First-principles data

Formula  Case  Functional  Remark  Result
the aqueous cleavage of the Si-O bond of Si(OSiH3)(OH)2-OSiH3 (a cluster model of SiO2) by HCl  3 further explicit waters, etchant at 1 mol/L, its parts already together, associative path  r2SCAN-D4/SMD//B3LYP-D4  this method missed its lab check  ΔG(separated reactants → reactant complex) at 25 °C 10.9 kJ/mol; G(adduct intermediate) − G(separated reactants) at 25 °C 87.7 kJ/mol; ΔG(isolated reactants → transition state 2) for cleavage of the Si–O bond at 25 °C 94.5 kJ/mol; free energy of the product complex with respect to the isolated reactants at 25 °C 64.3 kJ/mol
ZrO2 + 3.12 at.% Ga + 3.12 at.% Ta (cation basis), orthorhombic Pbca, antipolar  zero stress, one Zr30GaTaO64 special quasirandom structure (SQS)  r2SCAN+rVV10  -  ECN of Ga 5.8; average bond length of Ga 2.049 Å; ECN of Zr 6.8; average bond length of Zr 2.148 Å; ECN of Ta 6.7; average bond length of Ta 2.048 Å
transition state in the aqueous oxidation of the Si-Ge bond of Si(GeH3)(OH)2-GeH3 (a cluster model of SiGe) by Cl2  3 further explicit waters, etchant at 1 mol/L, one-step oxidation; at this point: Si-Cl forms, Ge-Cl forms, Si-Ge breaks and Cl-Cl breaks  ωB97M-V/SMD//B3LYP-D4  -  WBI of the Si–Ge bond to the leaving group 0.69; intrinsic atomic orbital (IAO) charge on the Si center 1.19 e; q_IAO(leaving Ge) 0.15 e; Wiberg bond order (WBO) of the forming silicon–chlorine bond 0.13
amorphous indium gallium zinc oxide with an atomic ratio of In:Ga:Zn = 1:1:2  Ga atom (with a share of the trapped electrons; neighbours O at 1.90, 1.93 and 2.06 Å; nearest metal Zn at 2.67 Å; 3.5 Å from the defect) at an O vacancy holding one H (charge -1; as H on metal; the missing O was bonded to 2 Ga and 1 Zn; nearest metals Ga at 1.6 Å, Zn at 2.0 Å, In at 3.0 Å, Zn at 3.2 Å and Zn at 3.4 Å)  r2SCAN  not checked against measurements; a learned potential made the glass; it may ionize in a larger cell; metals trap two of the electrons, and in HSE06 such forms are almost never as stable as charge +1; includes a lasting rearrangement of the glass; without the cell's charged background, about 0.2 eV higher per unit of positive charge; with the core hole its sign may differ  initial-state gallium 1s core-electron binding energy minus its mean value in the film without defects 0.03 eV; initial-state ΔBE(Ga 1s) vs. the same atom without the defect 0.24 eV
the reaction PH* → H* + P* on Al/Ni-terminated NiAl(110)  -  harmonic transition-state theory on r2SCAN+rVV10//rev-vdW-DF2  the same calculation in rev-vdW-DF2 missed its lab check on barriers  log10 of the forward rate constant in s⁻¹ at 200 °C 10.2; log10 of the forward rate constant in s⁻¹ at 300 °C 10.8; log10 of the forward rate constant in s⁻¹ at 400 °C 11.3; log10 of the site-normalized backward rate constant in s⁻¹ at unit coverages, 300 °C 8.7
fluorinated α-Al2O3(0001), with 15.3 bridging F per nm², after adsorbing 2.9 HF per nm²  reaction HF(g) → HF(surface, split or whole), 1.37 nm² cell  RPBE//r2SCAN+rVV10  not checked against measurements; a rebuilt layer, which a real surface needn't reach  integral reaction energy at this coverage, averaged from zero coverage -0.35 eV; avg. reaction energy, initial coverage 1.5 nm⁻², final coverage as stated -0.32 eV
an adatom of Ti on free-standing monolayer 1T-SnSe2  -  r2SCAN+rVV10 + spin-orbit coupling  depends on the cell's size; a carrier spreads over the cell; such values missed their lab check  (+2/+1) thermodynamic transition level above the valence band edge 0.15 eV; (+2/+1) thermodynamic transition level below the conduction band edge 0.92 eV; CTL (+2/+1) w.r.t. vacuum -6.14 eV
anion fragmentation (P(CF3)3⁻ → P(CF3)2 + CF3⁻, gas phase)  -  ωB97M-V//ωB97X-D3(BJ)  not checked against measurements  D(0 K) 1.86 eV
p(2×2)-O/Ir(111) (0.25 ML, fcc hollow)  C atom (bonded to 3 H and N; one of 3 alike) of intact adsorbed NMe3, coverage 0.98 × 10¹⁴ cm⁻²  RPBE ΔSCF on r2SCAN+rVV10 geometries  not checked against measurements  core-level C 1s binding-energy shift (relative to C bonded to 3 H and N in gaseous NMe3, after adding the adsorbate-free surface's work function) -0.62 eV
O2* → 2 O* on N/Ti-terminated TiN(100)  -  harmonic transition-state theory on r2SCAN+rVV10//rev-vdW-DF2  the same calculation in rev-vdW-DF2 missed its lab check on barriers; no saddle was found on the path  log10 of the forward rate constant in s⁻¹ at 200 °C 13.0; log10 of the forward rate constant in s⁻¹ at 300 °C 13.0; log10 of the forward rate constant in s⁻¹ at 400 °C 13.1; log10 of the site-normalized backward rate constant in s⁻¹ at unit coverages, 300 °C -17.3; log10 of the reaction probability per gas-surface collision at 300 °C 0.0
(111) face of platinum with one silicon atom incorporated substitutionally in its first atomic layer  -  rev-vdW-DF2  this method missed its lab check on pure metals  substitution energy E_sub (Si on the Pt site, elemental solid reference states) -1.53 eV; segregation energy E_seg with respect to the same type of site at a depth of 4.6 Å (negative if this site is favoured) -0.20 eV
SiH2SiH2 surface species on a CoSi2(111) slab with silicon termination  -  r2SCAN+rVV10//rev-vdW-DF2  the same calculation in rev-vdW-DF2 missed its lab check; a bond is so stretched that an adsorbate may be little more than its pieces; some starts fell apart, so it may be short-lived  E_f (vs. SiH4(g), H2(g)) -1.84 eV
Zn(C2H5)(dmap) adsorbed on Ni(111)  dmap: 1-dimethylamino-2-propoxide  r2SCAN+rVV10//rev-vdW-DF2  the same calculation in rev-vdW-DF2 missed its lab check  E_ads (negative if bound) -2.83 eV; formation energy referenced to solid Zn and gas-phase CH4, H2O, NH3 and H2 4.39 eV
organosilicate glass (SiCOH) with one methyl group to three Si (modelled as Si30C10O55H30)  reaction Si-O + H2 → Si-H + H-O of one molecule with one Si-O bond, at one 1.61 Å bond picked as typical, with the attacked Si bonded to 4 O, and the leaving O to 2 Si at an angle of 142° to the bond  r2SCAN+rVV10  this method missed its lab check on reaction energies; the glass is a bond-switching model  overall reaction energy from the free gas molecule and guest-free glass to the product (negative if downhill) 1.33 eV
Ni2Si thermal ALD recipe (first pulse: NiCl2, second pulse: SiH2Cl2, substrate: Ni-terminated δ-Ni2Si(100), axis convention: b < a < c)  doses: 10 Pa for 2 s then 100 Pa for 10 s, with 5 s purges  a mean-field microkinetic model on r2SCAN+rVV10//rev-vdW-DF2 (worse than guessing on published processes)  this model missed its lab check; growth from the precursor alone may be false; some by-products' volatility is assumed; saturation is unsure, as dense layers rebuild the surface; self-limited growth, off the film's composition; the amount may depend on the film's assumed reach  net growth per cycle (GPC) of Ni at 100 °C 20 atoms/nm²; net growth per cycle (GPC) of Si at 100 °C 40 atoms/nm²
InGaZnO4 (amorphous, low density, 5.53 g/cm³)  Ga atom (bonded to 4 O at 1.82 to 1.86 Å), melt-quench model no. 3, without defects  r2SCAN  such values missed their lab check; a learned potential made the glass  ⁷¹Ga C_Q 22.1 MHz; asymmetry ηQ of the quadrupole coupling tensor 0.36
OH-covered Cu2O(100) (5.6 bridging OH per nm²), a model for native Cu oxide  reaction Hf(NMe2)4 → Hf(NMe2)3* + NMe2* (Hf(NMe2)4 = tetrakis(dimethylamido)hafnium) at a full inhibitor layer of ethanol (bound by EtOH + OH* → C2H5O* + H2O; 5.6 per nm²), 10 Pa gas pressure, 1.43 nm² cell  transition-state theory on HSE06-D3(BJ)//r2SCAN+rVV10  not checked against measurements; a surface atom is drawn up, over an unknown barrier; from a constrained structure, not a true saddle; the final products' energy is unknown; with estimated vibrations  log10 of the net rate per site in s⁻¹ at 150 °C, ignoring competing reactions -55.2; log10 of the net rate per site in s⁻¹ at 250 °C, ignoring competing reactions -45.7; log10 of the net rate per site in s⁻¹ at 350 °C, ignoring competing reactions -39.2
the reaction SiOC(CH3)(CHC(CH3)(O))* → acac* + Si* on Mo(110)  acac: acetylacetonate  optB88-vdW//rev-vdW-DF2  the same calculation in rev-vdW-DF2 missed its lab check; the saddle has no imaginary mode on a rigid slab; the top lies below the separated reactants or products  energy barrier for the surface reaction from the adsorbed initial state -0.14 eV
baddeleyite-type hafnium(IV) oxide  substitutional Pd on the Hf site (Pd_{Hf}), N↑ − N↓ equivalent to 2 μB at q = +2 and 1 μB at q = +1  DD-r2SCAN  -  mass-weighted structural difference ΔQ = (Σ mi ΔR_i²)^½ between charge states +2 and +1 3.31 amu^½ Å; largest single-atom relaxation between charge states +2 and +1 0.16 Å
Si(100)-(2×1), with one H on each dimer atom  reaction Ru(tmm)(CO)3 → Ru(tmm)(CO)2* + CO (Ru(tmm)(CO)3 = tricarbonyl(trimethylenemethane)ruthenium) at a full inhibitor layer of butylphosphonic acid (bound by BuPO3H2 + H* → PC4H10O3* + H2; 5.1 per nm²), less one molecule per cell,, 1.18 nm² cell, gas at 10 Pa  transition-state theory on rev-vdW-DF2//r2SCAN+rVV10  not checked against measurements; from a constrained structure, not a true saddle; with estimated vibrations  log k (base 10, k in s⁻¹) for the surface reaction from the adsorbed state at 250 °C -45.6
Al0.75Sc0.25N in the wurtzite structure with 4.17% C and 4.17% O anion substitution  0 GPa, Al36Sc12C2N44O2 quasirandom supercell, single configuration, one polar domain  HSE06  the same calculation in r2SCAN+rVV10 missed its lab check  piezoelectric strain constant d33 17.5 pm/V; piezoelectric strain constant d31 -6.2 pm/V; piezoelectric strain constant d15 -2.2 pm/V; d33,f piezo coefficient of a clamped thin film (c-axis direction) 10.80 pm/V
tetragonal P42/nmc Hf0.5Zr0.5O2 with Y substituting 6.25% of the cation sites and charge-compensating vacancies on 1.56% of the O sites  in-plane cell vectors of the polar phase's (001) plane scaled by -1% biaxial strain, own orientation of lowest energy, one special quasi-random Hf15Zr15Y2O63 cell  r2SCAN  the same calculation in r2SCAN+rVV10 missed its lab check  energy above the polar Pca2_1 film 25.7 meV per formula unit
production of O2CH⁻ plus ZnCl by dissociative attachment of a free electron to vapor-phase ZnCl(O2CH)  -  CCSD(T)//ωB97X-D3(BJ)  not checked against measurements  Eth (thermochemical, 0 K) 1.17 eV
Al in place of N in the a-SiO2 stack between TiN(001) electrodes, with an added 1.7 O/nm²  2.0 Å from the electrode's outer plane at interface 1, at a site bonded to 5 Ti, 8.6×10¹³ per cm²  HSE06  one site in one model; the defect moves or rebonds away from this site; a hybrid's energy for a metal is a doubtful reference; not checked against measurements  formation energy at the electrode's Fermi level (against fcc Al and N2 molecules) 2.46 eV
Rh(Me-amd)(CO)2/H2O process for thermal Rh ALD on Rh(111)  doses: 10 Pa for 2 s then 100 Pa for 10 s, with 5 s purges, Me-amd: N,N'-dimethylacetamidinate  a mean-field microkinetic model on RPBE//rev-vdW-DF2 (worse than guessing on published processes)  this model missed its lab check; the model has no sink for the precursor's carbon, so any that stays limits growth; no sign that the precursor is stable; near this end, growth that counts as self-limited may still rise with the dose  ALD window upper limit (scan range 50–400 °C) 200 °C
gaseous CH2C  -  ωB97M-V//ωB97X-D3(BJ)  not checked against measurements  AIE 11.21 eV
gaseous Ru(cod)(CO)3  10 Pa in 100 Pa of N2, cod: 1,5-cyclooctadiene  unimolecular rate theory on CCSD(T)//PBE0-D3(BJ)  the same calculation in ωB97M-V missed its lab check on main-group rates; faster routes may be missing  log10 of the upper limit to the total single-step unimolecular decomposition rate in s⁻¹ at 100 °C -0.4; log10 of the upper limit to the total single-step unimolecular decomposition rate in s⁻¹ at 200 °C 3.5; log10 of the upper limit to the total single-step unimolecular decomposition rate in s⁻¹ at 300 °C 5.8; log10 of the upper limit to the total single-step unimolecular decomposition rate in s⁻¹ at 400 °C 6.6; T at which k_uni,max = 0.01 s⁻¹ (upper bound, all one-step unimolecular decomposition channels) 70 °C
4H-carborundum  complex formed by a H interstitial defect and a Si vacancy (H_{i}–V_{Si}), polytype: 4H, defect charge: 0, total spin: 3/2, Si site: hexagonal, approx. defect point group: C3v  HSE06  a state with opposed spins is lower; not HSE06's ground state  total carbon spin population 2.75 electrons; total hydrogen spin population 0.10 electrons; total silicon spin population 0.15 electrons
conversion of adsorbed H2O and adsorbed iodine into adsorbed HI and adsorbed OH on Cu(111)  -  RPBE//rev-vdW-DF2  not checked against measurements  ΔE_rxn (species adsorbed separately) 1.75 eV
neutral Mg atom interacting with a neutral Lu atom in vacuum  lowest electronic state found, head-on collision, vs. center-of-mass energy  scalar-relativistic Hartree-Fock  not checked against measurements  distance of closest approach r0 at E = 1 eV 2.506 Å; distance of closest approach r0 at E = 3 eV 2.119 Å; distance of closest approach r0 at E = 10 eV 1.690 Å; distance of closest approach r0 at E = 30 eV 1.346 Å; distance of closest approach r0 at E = 100 eV 1.019 Å; distance of closest approach r0 at E = 300 eV 0.754 Å
reaction Rh(Me-amd)(CO)2* → Rh(CH3NC(CH3)NCH2)(CO)2* + H* on Al/Rh-terminated RhAl(110)  Me-amd: N,N'-dimethylacetamidinate  rev-vdW-DF2  this method puts whole depositions too far uphill  ΔE_rxn (species adsorbed separately) -0.17 eV
the aqueous conversion of [TaO(C3H2O4)(OH)2(H2O)]⁻ (distorted octahedral, singlet, ligand bound by 2 carboxyl O) to [Ta(C3H2O4)(OH)4]⁻ (octahedral, singlet, ligand bound by 2 carboxyl O)  balanced by liquid water; ligand, in any protonation state: malonate  LC-ωPBE-D3(BJ)/SMD//B3LYP-D4 with no outer waters  not checked against measurements  standard Gibbs free energy change at 25 °C -7.3 kJ/mol